When CsCrTeO6 (P312) is calculated with r2SCAN meta-GGA, the energy separation to the next valence band of the same spin is 0.74 eV.
When Sr3Pu2HfAs6 (C2/m) is calculated with r2SCAN+rVV10, the energy separation to the next valence band of the same spin is 0.15 eV.